Computed values

Formula	System	Method	Remark	Rate coefficient for ionization by electron impact (Maxwell–Boltzmann distribution, k_BT_e = 2 eV) [m³/s]	Rate coefficient for ionization by electron impact (Maxwell–Boltzmann distribution, k_BT_e = 3 eV) [m³/s]	Rate coefficient for ionization by electron impact (Maxwell–Boltzmann distribution, k_BT_e = 5 eV) [m³/s]	Rate coefficient for ionization by electron impact (Maxwell–Boltzmann distribution, k_BT_e = 10 eV) [m³/s]
gaseous AsFCl	name: chlorofluoroarsenic	binary-encounter-Bethe (BEB) theory on G0W0 levels//ωB97X-D3(BJ)	not checked against measurements	2e-16	1.6e-15	1e-14	5.5e-14
gaseous TaCl3(OiPr)	name: trichloro(isopropoxo)tantalum	binary-encounter-Bethe (BEB) theory on G0W0 levels//ωB97X-D3(BJ)	not checked against measurements	7.1e-16	5.2e-15	3.4e-14	1.8e-13
gaseous Ti(SiH3)(NMe2)3	name: tris(dimethylamido)(silyl)titanium	binary-encounter-Bethe (BEB) theory on Hartree-Fock orbitals with an ωB97M-V threshold	not checked against measurements	1e-15	7.2e-15	4.3e-14	2.2e-13
gaseous Te(SH)	name: (sulfanyl)tellurium	binary-encounter-Bethe (BEB) theory on G0W0 levels//ωB97X-D3(BJ)	not checked against measurements	8e-16	4.9e-15	2.4e-14	9.6e-14
gaseous PbMe	name: methyllead	binary-encounter-Bethe (BEB) theory on G0W0 levels//ωB97X-D3(BJ)	not checked against measurements; too low, as an outer core shell is left out	1.6e-15	7e-15	2.7e-14	9.2e-14
gaseous Ag(NH3)	name: amminesilver	binary-encounter-Bethe (BEB) theory on G0W0 levels//ωB97X-D3(BJ)	not checked against measurements	2e-15	7.6e-15	2.8e-14	9.7e-14